Computed values

crystal & case & theory & remark & Arrhenius desorption activation energy of the intact molecule at 250 °C [eV] & decadic logarithm of the molecular desorption rate constant in s⁻¹ at 150 °C & decadic logarithm of the molecular desorption rate constant in s⁻¹ at 250 °C & decadic logarithm of the molecular desorption rate constant in s⁻¹ at 350 °C \\
\hline
amorphous SiO$_{2}$ with 4.1 OH/nm² & HfI4 adsorbed on a full inhibitor layer of bis(dimethylamino)dimethylsilane (bound by SiMe2(NMe2)2 + H* → SiC4H12N* + C2H7N; 2.1 per nm²), lateral cell area: 1.45 nm² & transition-state theory on ωB97M-V//r2SCAN+rVV10 & not checked against measurements; one patch of a glass that a learned potential made; the slab has a lower form; with estimated vibrations & 1.15 & 4.9 & 7.5 & 9.3 \\